DFT results

Crystal, Case, Theory, Shortest bond length of Bi at its most favourable position at the domain wall [Å], net Bader charge of Bi at its preferred position at the wall [e], Distance from Bi to its nearest bonded neighbor in the preferred domain [Å], QTAIM (Bader) net charge of Bi in its favored domain [e]
Bi in place of Pb at the head-to-tail 90° domain wall on (101) in tetragonal PbTiO3, "charge +1, defect at (0, 0, 0) of the non-polar parent's cell, one defect per 89 Å² of wall", r2SCAN+rVV10, 2.26, 1.96, 2.26, 1.97